Calculated properties

Crystal  Space group  Functional  Maximum thickness-shear electromechanical coupling coefficient k² [%]  Largest effective transverse piezoelectric coefficient of a clamped film [C m⁻²]  Largest piezoelectric energy harvesting (PEH) figure of merit [GPa]
Ga₃CuP₂Se₂  P4̄m2, tetragonal  r2SCAN  0.1  0.07  0
WInMg₂O₆  P1, triclinic  r²SCAN+U and HSE06  4.6  1.22  9.5